According to B2GP-PLYP-D3(BJ)//ωB97X-D3(BJ), the gas-phase dissociation Pt(CO)2(py) → Pt(CO)(py) + CO (py: pyridine) (remark: not checked against measurements) has a BDE at 0 K of 0.64 eV.